{"formula": "Hf2Ti3CN4", "sg": "R-3m", "case": "Zr-on-Hf substitution (Zr_Hf), doped with 25% zirconium", "xc": "r2SCAN", "density of states N(E) averaged over approximately E_F ± 0.4 eV [states/eV per atom]": 0.363}
{"formula": "KP2", "sg": "Fd-3m", "xc": "PBE", "remark": "doubtful", "ΔE_f [eV/atom]": 0.1}
{"formula": "InSb3Se3Te3", "sg": "Pm", "case": "nanosheet, 1 ML", "xc": "r²SCAN+rVV10", "remark": "doubtful", "conduction band minimum below the vacuum level [eV]": 4.8}
{"formula": "RuGa3", "sg": "P42/mnm", "case": "neutral Ga vacancy (3-fold site), 32-atom cell", "xc": "LDA", "average outward displacement of the defect's nearest neighbors [angstrom]": 0.026, "max. displacement of host atoms [angstrom]": 0.127}
{"formula": "CdHg3SeSTe2", "sg": "Cm", "xc": "PBE", "volumetric mass density [g/cm^3]": 6.889, "⟨d_NN⟩ [angstrom]": 2.692, "lattice parameter along the a axis [angstrom]": 9.037, "unit-cell parameter b [angstrom]": 9.033, "unit cell dimension c [angstrom]": 6.380, "lattice parameter β (conventional cell) [°]": 90.16}
{"formula": "wurtzite AlAs", "case": "neutral antisite As on the Al sublattice (As_Al), 36-atom supercell", "xc": "MS2", "theoretical largest energy gap near the Fermi level [eV]": 0.837, "theoretical gap between the highest occupied and lowest unoccupied levels [eV]": 0.837, "experiment": "undoped AlAs (F-43m): band gap 2.17 eV (300 K, indirect)"}
{"formula": "AgFeO2", "sg": "R-3m", "case": "neutral Fe vacancy (V_Fe), 28-atom supercell", "xc": "PBEsol", "density of states N(E) averaged over approximately E_F ± 0.4 eV [states/eV per atom]": 0.564, "spin polarization near the Fermi level [%]": -77.58, "total magnetization of the cell [μB]": 9.103, "largest single-site spin moment (m_max) [μB]": 1.246}
{"formula": "AgAl3", "sg": "C2/m", "case": "(100) face, thickness t = 9.6 Å", "xc": "PBE+D3(BJ)", "remark": "doubtful: the k-mesh, or the interpolation on it, may be too coarse", "density of states N(E) averaged over approximately E_F ± 0.2 eV [states/eV per atom]": 0.349}
{"formula": "Ru2GeSi", "sg": "P2_1", "xc": "PBE", "lattice parameter along the a axis [angstrom]": 4.807, "unit-cell parameter b [angstrom]": 4.816, "unit cell dimension c [angstrom]": 4.825}
{"formula": "Cu3Au-type MnNi3", "case": "(111) face, thickness t = 4.0 Å", "xc": "LDA", "total magnetic moment per atom [Bohr magnetons per atom]": 1.3}
{"formula": "ZrTi3Si4", "sg": "Cmc2_1", "case": "Al-on-Si substitution (Al_Si) (site 3 of 3), 1/16 substitution", "xc": "PBE", "ΔE_sub [eV]": 0.8}
{"formula": "Si2GeSn", "sg": "Cm", "case": "(010) face, thickness t = 5.1 Å", "xc": "PBEsol", "workfunction [eV]": 4.2}
{"formula": "Si2CGe", "sg": "P3m1", "case": "(11-20) face, thickness t = 3.5 Å", "xc": "PET-MAD-S 1.6 (machine-learned potential)", "surface energy σ [J m⁻²]": 0.4}
{"formula": "HfNbS4", "sg": "P2/m", "case": "Sb-on-Nb substitution (Sb_Nb), 1/4 substitution", "xc": "PBE+D3(BJ)", "density of states N(E) averaged over approximately E_F ± 0.4 eV [states/eV per atom]": 0.274}
{"formula": "Al2PAs", "sg": "P-3m1", "case": "Ge substituting for Al (site 2 of 5), 1 in 24", "xc": "PBE", "ΔE_sub [eV]": 1.3}
{"formula": "MoS2", "case": "Sb-on-Mo substitution (Sb_Mo) in a sheet, 1/12 substitution", "xc": "PBE", "workfunction [eV]": 5.6}